First-principles data

| Compound | Symmetry | experimental value | Theory | Result |
|---|---|---|---|---|
| RhBi2 | Pa-3 | RhBi2 (arsenopyrite, P21/c): density 11.86 g/cm³ (298 K) | r2SCAN meta-GGA | density 11.67 g/cm³; energy above competing phases 106 meV/atom; cohesive energy 3.45 eV/atom; states at Fermi level 0.83 per eV per atom |
| RbInAl2Te5 | Cm | - | r²SCAN+rVV10 | density 4.62 g/cm³; cohesive energy 3.27 eV/atom |
| VO2(OH) | Cc | - | r²SCAN+rVV10 | density 3.48 g/cm³; energy above competing phases 24 meV/atom; cohesive energy 5.21 eV/atom |
| Sr2InN | Cmcm | - | rev-vdW-DF2 | density 4.91 g/cm³; energy above competing phases -10 meV/atom; states at Fermi level 0.42 per eV per atom |
| MgPb3 | Pm-3m | - | DFT (PBEsol) | density 9.60 g/cm³; states at Fermi level 0.28 per eV per atom |
| HgZnI4 | P21/m | - | vdW-DF-cx | density 5.67 g/cm³; energy above competing phases 2 meV/atom |
| Pb2PaO4Cl | P4/mmm | - | r2SCAN meta-GGA | density 8.98 g/cm³; energy above competing phases -42 meV/atom; cohesive energy 5.60 eV/atom |
| Sc2Os3Al | P63/mmc | - | r2SCAN meta-GGA | density 11.55 g/cm³; energy above competing phases 37 meV/atom; cohesive energy 6.49 eV/atom; states at Fermi level 0.87 per eV per atom |
| CaTh2N2F4 | I4/mmm | - | r2SCAN meta-GGA | density 7.33 g/cm³; energy above competing phases 15 meV/atom; cohesive energy 6.50 eV/atom |
| Al3BS6 | P1 | - | r2SCAN meta-GGA | density 2.39 g/cm³; cohesive energy 4.45 eV/atom |
| MoSi | Pm-3m | - | DFT (PBEsol) | density 7.48 g/cm³; states at Fermi level 1.31 per eV per atom |
| SrPbSn | P-3m1 | - | r²SCAN+rVV10 | density 6.84 g/cm³; energy above competing phases 44 meV/atom; cohesive energy 3.39 eV/atom; states at Fermi level 0.07 per eV per atom |
| TaIrGe | F-43m | - | r2SCAN meta-GGA | density 13.82 g/cm³; cohesive energy 7.02 eV/atom |
| GeP4Br4 | F-43m | - | r2SCAN meta-GGA | density 2.43 g/cm³; energy above competing phases 81 meV/atom; cohesive energy 2.84 eV/atom |
| PtZn6Ge | Fm-3m | - | DFT (PBEsol) | density 9.58 g/cm³; states at Fermi level 0.21 per eV per atom |
| Lu3ScS2Br4 | P3m1 | - | r²SCAN+rVV10 | density 6.63 g/cm³; energy above competing phases 1 meV/atom; cohesive energy 4.98 eV/atom; states at Fermi level 0.32 per eV per atom |
| NiGa2 | Fm-3m | - | DFT (PBE) | density 7.09 g/cm³; energy above competing phases 41 meV/atom; cohesive energy 3.65 eV/atom; states at Fermi level 0.42 per eV per atom |
| Be(OH)2 | P212121 | density 1.924 g/cm³ | r²SCAN+D3 | density 1.97 g/cm³; energy above competing phases 1 meV/atom |
| Mg2PbAs2 | P-3m1 | - | r²SCAN+rVV10 | density 5.55 g/cm³; energy above competing phases 10 meV/atom; cohesive energy 3.12 eV/atom |
| Li3NiH | Pm-3m | - | r2SCAN meta-GGA | density 2.39 g/cm³; energy above competing phases 237 meV/atom; cohesive energy 2.29 eV/atom; states at Fermi level 0.28 per eV per atom |
| CaZnGeH | P4/nmm | - | r2SCAN meta-GGA | density 4.54 g/cm³; energy above competing phases 49 meV/atom; cohesive energy 2.89 eV/atom; states at Fermi level 0.27 per eV per atom |
| 2H-LiNbSe2 | P63/mmc | - | r2SCAN meta-GGA | density 5.87 g/cm³; energy above competing phases -28 meV/atom; cohesive energy 4.51 eV/atom |
| Hf2CS MAX phase | P63/mmc | - | r2SCAN meta-GGA | density 11.20 g/cm³; energy above competing phases -45 meV/atom; cohesive energy 7.31 eV/atom; states at Fermi level 0.14 per eV per atom |
| BaMg2IrH8 | Pmmm | - | r2SCAN meta-GGA | density 4.60 g/cm³; energy above competing phases 52 meV/atom; cohesive energy 3.05 eV/atom; states at Fermi level 0.15 per eV per atom |
| Cs3NaGe4 | Cmcm | - | r2SCAN meta-GGA | density 3.67 g/cm³; energy above competing phases 43 meV/atom; cohesive energy 2.59 eV/atom |
| Li2ZnGeTe4 | I-4 | - | r²SCAN+rVV10 | density 4.68 g/cm³; energy above competing phases 7 meV/atom; cohesive energy 2.96 eV/atom |
| Lu2GeTe4 | Fd-3m | - | r²SCAN+rVV10 | density 6.50 g/cm³; energy above competing phases 101 meV/atom; cohesive energy 4.35 eV/atom |
| Be2VN3 | Cc | - | r2SCAN meta-GGA | density 3.54 g/cm³; cohesive energy 5.51 eV/atom |
| Ba3Ga3NbSi2O14 | P321 | - | r2SCAN meta-GGA | density 5.03 g/cm³; energy above competing phases -14 meV/atom; cohesive energy 5.93 eV/atom |
| Cs2NaTaO4 | P21/m | - | r2SCAN meta-GGA | density 5.30 g/cm³; energy above competing phases 6 meV/atom; cohesive energy 5.18 eV/atom |
| Ca2Pd2H | P4/mmm | - | r2SCAN meta-GGA | density 5.52 g/cm³; energy above competing phases 44 meV/atom; cohesive energy 3.58 eV/atom; states at Fermi level 0.28 per eV per atom |
| Ac4Bi3Po | I4/mmm | - | r²SCAN+rVV10 | density 9.01 g/cm³; energy above competing phases 2 meV/atom; cohesive energy 4.54 eV/atom; states at Fermi level 0.28 per eV per atom |